NpH3 [P-3m1] (+3.6% biaxial strain in the (0001) plane) was studied in HSE (remark: doubtful: the result may have an error that comes from the set-up or the analysis), where its largest single-site spin moment (m_max) equals 2.916 μB. La₂PdCuO₆ [R3̄] (biaxially strained by +1% in the (0001) plane) was studied in LDA, where its D(E) averaged from about 0.2 eV below to about 0.2 eV above EF equals 0.535 states/eV per atom. Within GGA-PBEsol, Ir₃PdCu₂ [P4mm] is found to have a D(E) averaged from about 0.2 eV below to about 0.2 eV above EF of 1.025 states/eV per atom. Within GGA-PBEsol, TaNb5Mo6 [Immm] is found to have a D(E) averaged from about 0.4 eV below to about 0.4 eV above EF of 0.672 states/eV per atom. Within r²SCAN, Mn2Ga2AlIn [Cm] (remark: doubtful) is found to have a formation enthalpy of -0.1 eV/atom. Within r2SCAN+rVV10, carbon disulphide (CS₂) [P4₂/mnm] (external pressure of 6 GPa) is found to have an atomic volume of 19 Å³/atom. ZFO (ZnFe₂O₄) [Imma] was studied in HSE, where its density equals 5.398 g/cm3, its average nearest-neighbor distance equals 1.933 Å, its length of lattice vector a equals 5.939 Å, its lattice parameter b equals 5.917 Å, its unit cell dimension c equals 8.441 Å and its avg. NN distance at the Zn site (6 neighbors) equals 2.095 Å. Measurements on ZnFe2O4 (franklinite, spinel, Fd-3m) find a density of 5.32 g/cm³ (specific gravity of mineral). Ni₆ZnPb [P6̄m2] was studied in AM05, where its net magnetization equals 0.1 μB per atom. LuPd3Au [P-1] was studied in r2SCAN-L (remark: doubtful: it includes the strain energy of another functional's geometry), where its relative energy E_rel (reference: Cm ordering) equals 11.55 meV per atom. Within GGA-PBEsol, BaLiBiTe₃ [P2₁/m] is found to have an orientationally averaged effective hole mass (harmonic average) of 0.640 m0. NbAu₃Zn₂ [P4/mmm] was studied in LDA, where its D(E) averaged from about 0.2 eV below to about 0.2 eV above EF equals 0.418 states/eV per atom. Within GGA-PBEsol, Pt₅CuP [P4/mmm] (biaxially strained by +0.75% in the (001) plane) is found to have a D(E) averaged from about 0.2 eV below to about 0.2 eV above EF of 0.798 states/eV per atom, a strain energy per atom of 1.758 meV per atom and an average of the two in-plane principal stresses (tension taken as positive) of 2.449 GPa. RuNi₂Pt₂Pd [P4mm] was studied in GGA-PBEsol, where its density equals 15.04 g/cm3 and its average nearest-neighbor distance equals 2.571 Å. Within GGA-PBEsol, SnMg₂F₆ [P6̄2m] is found to have an atomic volume of 14 Å³/atom. SrRhCuGe₂ [I4̄m2] was studied in r²SCAN, where its atomic volume equals 19 Å³/atom. Within PBEsol+DMFT, Ta₂VSnSe₈ [P3m1] is found to have a largest long-lived d-shell local moment in the paramagnetic state of 1.251 μB, a maximum instantaneous local moment of a d shell of 2.147 μB and a quasiparticle mass enhancement 1/Z of 1.757. Within HSEsol, HgMg₃S₃Te [P3m1] is found to have a calculated bandgap of 0.8 eV. LiTaTe₂ [P6₃/mmc] was studied in r²SCAN, where its formation enthalpy equals -0.7 eV/atom. Mn₂IrCo₂PdGa₂ [P4̄m2] was studied in r²SCAN, where its length of lattice vector a equals 4.210 Å, its unit cell dimension c equals 5.906 Å, its density equals 10.56 g/cm3, its average nearest-neighbor distance equals 2.566 Å, its shortest Pd–neighbor distance in the first coordination shell equals 2.576 Å and its largest Pd–ligand distance in the first coordination shell equals 2.582 Å. Within LDA, C₂H₃N₅O₂ [P2₁2₁2₁] is found to have a formation enthalpy of -0.3 eV/atom. Within GW (G₀W₀@PBEsol), KrF3 [P21/c] (at 0.5 GPa) is found to have a calculated minimum vertical band gap of 6.321 eV. Within N12, SrPtTeO₆ [P312] is found to have an atomic volume of 14 Å³/atom. Within PET-OMat-S (machine-learned potential), CaLaIrZn [Amm2] (-1.5% strain applied along the [001] axis) is found to have a strain energy per atom of 0.935 meV per atom and an axial stress under uniaxial loading (tensile positive) of -0.827 GPa. Within GGA-PBEsol, Mo₅WRu₄ [P4/mmm] (remark: doubtful: the cell is unstable against strain in DFT) is found to have an elastic stiffness c11 of 237.9 GPa, an elastic stiffness c12 of 411.2 GPa, an elastic stiffness c13 of 221.2 GPa, an elastic stiffness c33 of 392.6 GPa and an elastic stiffness c44 of 108.4 GPa.